DFT results

formula	symmetry	system	method	remark	result
gaseous Mo(NMe2)4	-	name: tetrakis(dimethylamido)molybdenum	ωB97M-V without VV10//ωB97X-D3(BJ)	-	total dipole moment 0.00 D
amorphous Si$_{3}$N$_{4}$, surface groups: 4.3 NH$_{2}$/nm² + 4.3 NH/nm²	-	reaction RuO4 → RuO4* (in which the surface's Si-N bond parts) at a full inhibitor layer of acetylacetone (enol) (bound by Hacac + NH2* → C5H7O2* + NH3; 3.4 per nm²), less one molecule per cell,, 1.16 nm² surface unit cell, gas-phase pressure of 10 Pa	transition-state theory on rev-vdW-DF2//r2SCAN+rVV10	not checked against measurements; from a constrained structure, not a true saddle; its edge-sharing tetrahedra may be unusually reactive; one patch of a glass that a learned potential made; other bonds change too; the slab has a lower form; with estimated vibrations	lg(k/s⁻¹) for the reaction starting from the adsorbed state, 250 °C -29.5
aminated m-HfO$_{2}$(001) with 3.8 bridging NH$_{2}$ and 3.8 bridging OH per nm²	-	etch step *Hf + *NH2 + HCl(g) + H2O(g) → *Hf-Cl + H2O(g) + NH3(g) (HCl turning NH2 into NH3, with H2O as the proton's relay), surface unit cell of 1.06 nm²	HSE06-D3(BJ)//r2SCAN+rVV10	not checked against measurements; a better way to the gas may need less; the surface is metastable, as it has a lower form	combined desorption energy of the two gas-phase products 1.55 eV
an isolated pair of neutral Cl and Y atoms	-	lowest electronic state found, positive if the Y end is positive	scalar-relativistic r2SCAN	-	dipole moment μ at an interatomic distance of 0.2 Å 1.30 D; dipole moment μ at an interatomic distance of 0.25 Å 0.41 D; dipole moment μ at an interatomic distance of 0.3 Å -0.81 D; dipole moment μ at an interatomic distance of 0.35 Å -1.90 D; dipole moment μ at an interatomic distance of 0.4 Å -1.02 D; dipole moment μ at an interatomic distance of 0.45 Å 1.39 D
Si adatom on the C40-type NbSi$_{2}$(10-11) surface terminated by Si atoms	-	topmost atoms moved to the most favorable positions found, as-cut periodicity retained	r2SCAN + transition-state theory with r2SCAN vibrations	this method missed its lab check on pure metals' adatoms; a lower path may exist; this form of the face wouldn't be stable in equilibrium	log10 of the surface-defect hopping diffusivity in cm²/s at 300 °C, transverse to [010] -7.5
amorphous In-Zn oxide (In:Zn = 1:1)	-	H atom (of a hydroxyl; nearest O at 0.997 and 1.60 Å; its O has Zn at 2.01 Å (which has 4 O), In at 2.15 Å (5 O), In at 2.23 Å (7 O)) at interstitial H (charge -1; as a hydroxyl; nearest metals Zn at 2.4 Å, Zn at 2.5 Å, In at 2.5 Å, In at 2.6 Å and In at 2.7 Å)	LAK on r2SCAN geometries	such values missed their lab check, which had only other elements; a learned potential made the glass; it may ionize in a larger cell; metals trap two of the electrons, and in HSE06 such forms are almost never as stable as charge +1; includes a lasting rearrangement of the glass	²H C_Q 0.187 MHz; quadrupolar asymmetry 0.04
gas-phase ion-pair formation e⁻ + TeCl(OMe) → TeCl⁻ + OCH3⁺ (rearranged) + e⁻	-	-	ωB97M-V//ωB97X-D3(BJ)	not checked against measurements	thermochemical threshold at 0 K 7.01 eV
Si	-	substitutional Cl impurity (Cl$_{\mathrm{Si}}$)	DD-RSH-CAM	-	transition level ε(+/0) measured from the VBM 0.81 eV; transition level ε(+/0) measured down from the CBM 0.28 eV
quartz (SiO$_{2}$)	P3$_{2}$21	C–Hf defect pair (C$_{\mathrm{Si}}$–Hf$_{\mathrm{Si}}$), charge 0, C1 symmetry, local vibrational mode: the highest of 5, in a phonon gap	DFT (r2SCAN)	its lab check passed, but had no case like this; the structure may be metastable in r2SCAN	harmonic vibrational frequency 1033 cm⁻¹; harmonic vibrational wavenumber after ¹²C → ¹³C isotopic substitution of the defect's C 1018 cm⁻¹
disordered RuO2 layer on Ru(0001), with 3.8 OH per nm² (a model of ruthenium's native oxide)	-	reaction O-H* + Ru(EtCp)2 → O-Ru(EtCp)* + EtCpH (Ru(EtCp)2 = bis(ethylcyclopentadienyl)ruthenium) at a full inhibitor layer of (dimethylamino)trimethylsilane (bound by SiMe3(NMe2) + H* → SiC3H9* + C2H7N; 2.5 per nm²), 1.57 nm² cell	optB88-vdW//r2SCAN+rVV10	not checked against measurements; a lower path may exist; a surface atom is drawn up, over an unknown barrier; an unconfirmed saddle; its electronic state is in doubt; one patch of a glass that a learned potential made	E$_{TS}$ − E(separated reactants) 2.29 eV; E$_{TS}$ − E$_{IS}$, with the adsorbed state as initial state (IS) 3.23 eV; ΔE$_{TS}$ = E$_{TS}$(with inhibitor) − E$_{TS}$(without inhibitor), best site on each surface 2.20 eV
low-density a-InGaZnO$_{4}$ model with ρ = 5.53 g·cm⁻³	-	Zn atom (bonded to 4 O; 2.66 Å from the defect) at an O vacancy holding two H (charge +2; as one H on metal and a hydroxyl; the missing O was bonded to 4 In; nearest metals In at 2.3 Å, In at 2.3 Å, In at 2.3 Å, In at 2.6 Å and Ga at 3.6 Å)	DFT (r2SCAN)	not checked against measurements; a learned potential made the glass; without the cell's charged background, about 0.2 eV higher per unit of positive charge; with the core hole its sign may differ	initial-state Zn 1s core-level shift (CLS) from the mean Zn binding energy in the defect-free film -0.23 eV; Zn 1s binding energy shift in the initial-state approximation, relative to the same atom without the defect 0.38 eV
clean Ru(0001)	-	reaction Ru(tmm)(CO)3 → Ru(tmm)(CO)2* + CO* (Ru(tmm)(CO)3 = tricarbonyl(trimethylenemethane)ruthenium) at a full inhibitor layer of methanethiol (bound by MeSH → CH3S* + ½ H2; 6.3 per nm²), 1.57 nm² surface unit cell	rev-vdW-DF2//r2SCAN+rVV10	not checked against measurements; from a constrained structure, not a true saddle; the inhibitors move aside, over an unknown barrier; the top may be a constrained point on the way into the layer	E$_{TS}$ − E(separated reactants) 1.79 eV; ΔE$_{TS}$ = E$_{TS}$(with inhibitor) − E$_{TS}$(without inhibitor), best site on each surface 5.13 eV
amorphous oxide with a metal composition of In:Ga:Zn = 2:1:1	-	O atom (bonded to 2 In and 2 Zn at 1.98 to 2.23 Å), quenched, defect-free, sample ID 2	LAK on r2SCAN geometries	such values missed their lab check; a learned potential made the glass	NQCC C_Q for ¹⁷O -1.78 MHz
amorphous oxide with a metal composition of In:Ga:Zn = 3:1:1	-	O atom (neighbours Ga at 1.88 Å (which has 4 O), Zn at 2.04 Å (3 O), In at 2.12 Å (5 O), Zn at 2.15 Å (5 O); 2.56 Å from the defect) at an O vacancy (charge 0; the missing O was bonded to 2 In and 2 Zn; nearest metals In at 1.8 Å, Zn at 2.0 Å, Zn at 2.1 Å, In at 2.4 Å and Zn at 3.2 Å)	r2SCAN with half a core hole	such values missed their lab check; a learned potential made the glass	O K-edge XAS onset shift vs. the same atom in the defect-free structure -0.96 eV; shift of the intensity-weighted mean energy of the O K-edge absorption vs. the same atom with the defect absent -0.30 eV
cubic Li$_{3}$Au	Fm-3m	structure optimized with r2SCAN	HSE06 + Boltzmann transport with a constant relaxation time	the same calculation in r2SCAN missed its lab check on Hall coefficients for a constant mean free path; the lattice has imaginary phonons at 295 K in one or more functionals; the mean Hall coefficient's sign depends on the scattering that is assumed	ordinary low-field Hall coefficient R$_{H}$ at 295 K (negative for electrons) 0.590 ×10⁻¹⁰ m³/C
neutral Sb atom interacting with a neutral La atom in vacuum	-	classical trajectories on the repulsive branch of the lowest potential curve found, at the stated c.m. energy	scalar-relativistic r2SCAN	not checked against measurements	diffusion cross section at 100 eV 6.25 Å²; diffusion cross section at 300 eV 3.86 Å²; diffusion cross section at 1000 eV 2.13 Å²; diffusion cross section at 3000 eV 1.14 Å²